First-principles data

compound	symmetry	system	theory	result
InAl₂PSb₂	#156	-	r2SCAN	lattice parameter along the a axis 4.282 Å; lattice parameter c 10.61 Å; mass density 4.369 g/cm3; mean nearest-neighbour (NN) spacing 2.599 Å
Y₂CN₂O₂	#164	shear strain of +2.25% between the [11-20] and [1-100] directions	r2SCAN0	theoretical smallest valence-to-conduction band gap at the same k-point 6.092 eV